Calculated properties

Calculations on the (100) surface of Sr2Zr2Sb2OF2 (I4/mmm) (4.3 Å film) with DFT-PBEsol (remark: doubtful: the gap is so narrow that the bands may be crossed or inverted) yield a calculated smallest direct gap of 0.040 eV.

Calculations on LaBiO$_{3}$ (#148) with HSE03 yield a calculated smallest direct gap of 3.783 eV.

With DFT-HSE06, we obtain for the (11$\bar{2}$0) facet of ordered KHgAs$_{0.5}$Sb$_{0.5}$ (#156) (7.0 Å slab) a calculated smallest direct gap of 0.851 eV.

Calculations on the (110) facet of ordered AlP$_{0.5}$Sb$_{0.5}$ (#122) (8.2 Å slab) with BEEF-vdW yield a calculated smallest direct gap of 1.342 eV.